Within transition-state theory on ωB97M-V//r2SCAN+rVV10 with a CCSD(T) cluster correction, the etch step (*O)2SiF2 + Cl2(g) → (*O)SiClF2 + *OCl (Cl2 breaking the Si-O back bond) on a-SiO2 surface, F surface density 4.1 nm⁻² (site with one Si atom initially bonded to two F (1.56, 1.58 Å) and two O (1.60, 1.61 Å), 1.45 nm² surface cell) (remark: r2SCAN+rVV10 missed its lab check on barriers; a lower path may exist; one patch of a glass that a learned potential made; one site of one small amorphous model; the surface is metastable, as it has a lower form) is found to have a log10 of the reaction rate per free site (s⁻¹) from the gas at 1 Torr and 25 °C of -51.4, a log10 of the reaction rate per free site (s⁻¹) from the gas at 1 Torr and 250 °C of -28.3, a log10 of the reaction rate per free site (s⁻¹) from the gas at 1 Torr and 600 °C of -15.8, a log10 of the kinetic constant in s⁻¹ for the adsorbed molecule passing over the barrier at 25 °C of -47.2, a log10 of the kinetic constant in s⁻¹ for the adsorbed molecule passing over the barrier at 250 °C of -21.7 and a log10 of the kinetic constant in s⁻¹ for the adsorbed molecule passing over the barrier at 600 °C of -8.2.